| crystal | symmetry | theory | magnetic moment [Bohr magnetons per atom] |
|---|---|---|---|
| orthorhombic FePdP | Pnma | r²SCAN | 0.00 |
| thortveitite (Sc₂Si₂O₇) | C2/m | r²SCAN | 0.00 |